First-principles data

LAK on r2SCAN geometries run on non-crystalline InGaZnO4 formed by cooling at 3 kelvin per picosecond, O atom (bonded to 2 In and 1 Ga; 3.26 Å from the defect) at interstitial H (charge -1; as H on metal; nearest metals In at 1.8 Å, Zn at 2.5 Å, Ga at 2.9 Å, In at 3.1 Å and Ga at 3.1 Å) (remark: such values missed their lab check; a learned potential made the glass; usually not the lowest form at this charge; includes a lasting rearrangement of the glass) finished: quadrupole coupling C_Q of ¹⁷O = 4.67 MHz
LAK on r2SCAN geometries run on amorphous Ga-Zn-O with Ga:Zn = 5:1, O atom (bonded to 2 Ga and 1 Zn; 2.76 Å from the defect) at an O vacancy (charge 0; the missing O was bonded to 3 Ga; nearest metals Ga at 1.5 Å, Ga at 1.6 Å, Ga at 2.2 Å, Ga at 3.1 Å and Zn at 3.5 Å) (remark: such values missed their lab check; a learned potential made the glass) finished: quadrupole coupling C_Q of ¹⁷O = 4.85 MHz
HSE06 on r2SCAN geometries run on amorphous multicomponent oxide with In, Ga and Zn cations in a mole ratio of 3:2:1, O atom (bonded to 1 In and 2 Ga at 1.91 to 2.29 Å), defect-free, melt-quenched sample 4 (remark: such values missed their lab check; a learned potential made the glass; the sign means little, as η is near 1) finished: quadrupole coupling C_Q of ¹⁷O = 4.64 MHz
HSE06 on r2SCAN geometries run on amorphous In-Ga-O with In:Ga = 2:1, O atom (neighbours Ga at 1.88 Å (which has 4 O), In at 2.06 Å (4 O), In at 2.08 Å (5 O); 2.71 Å from the defect) at an O vacancy holding one H (charge +1; as H on metal; the missing O was bonded to 4 In; nearest metals In at 2.2 Å, In at 2.2 Å, In at 2.5 Å, In at 2.6 Å and Ga at 3.6 Å) (remark: such values missed their lab check; a learned potential made the glass) finished: quadrupole coupling C_Q of ¹⁷O = 6.29 MHz, field-gradient asymmetry η = 0.38
HSE06 on r2SCAN geometries run on amorphous Ga-Zn-O with Ga:Zn = 2:1, O atom (bonded to 2 Ga and 1 Zn at 1.84 to 1.94 Å), defect-free, melt-quenched sample 3 (remark: such values missed their lab check; a learned potential made the glass) finished: quadrupole coupling C_Q of ¹⁷O = 6.31 MHz
LAK on r2SCAN geometries run on amorphous multicomponent oxide with In, Ga and Zn cations in a mole ratio of 1:4:1, O atom (bonded to 3 Ga; 2.69 Å from the defect) at interstitial H (charge +1; as a hydroxyl; nearest metals Ga at 2.4 Å, In at 2.7 Å, Ga at 3.0 Å, Zn at 3.1 Å and Ga at 3.4 Å) (remark: such values missed their lab check; a learned potential made the glass; the sign means little, as η is near 1) finished: quadrupole coupling C_Q of ¹⁷O = 5.52 MHz
LAK on r2SCAN geometries run on amorphous Ga-Zn-O with Ga:Zn = 1:1, O atom (bonded to 2 Ga and 1 Zn; 3.23 Å from the defect) at an O vacancy (charge +2; the missing O was bonded to 2 Ga and 1 Zn; nearest metals Ga at 3.0 Å, Zn at 3.0 Å, Ga at 3.0 Å, Ga at 3.0 Å and Ga at 3.7 Å) (remark: such values missed their lab check; a learned potential made the glass; includes a lasting rearrangement of the glass) finished: quadrupole coupling C_Q of ¹⁷O = 4.89 MHz
LAK on r2SCAN geometries run on amorphous multicomponent oxide with In, Ga and Zn cations in a mole ratio of 2:3:1, O atom (bonded to 1 In, 1 Ga and 2 Zn; to 2 In, 1 Ga and 1 Zn without the defect; 2.45 Å from the defect) at interstitial H (charge -1; as H on metal; nearest metals In at 1.8 Å, Ga at 1.9 Å, In at 2.5 Å, Zn at 2.6 Å and In at 3.2 Å) (remark: such values missed their lab check; a learned potential made the glass; usually not the lowest form at this charge; the sign means little, as η is near 1) finished: quadrupole coupling C_Q of ¹⁷O = 1.08 MHz
r2SCAN run on amorphous Ga-Zn-O with Ga:Zn = 1:5, O atom (bonded to 4 Zn; 3.13 Å from the defect) at an O vacancy holding two H (charge 0; as two H on metals; the missing O was bonded to 1 Ga and 3 Zn; nearest metals Ga at 1.6 Å, Zn at 2.1 Å, Zn at 2.2 Å, Zn at 3.0 Å and Zn at 3.5 Å) (remark: such values missed their lab check; a learned potential made the glass; includes a lasting rearrangement of the glass) finished: quadrupole coupling C_Q of ¹⁷O = -1.36 MHz, field-gradient asymmetry η = 0.84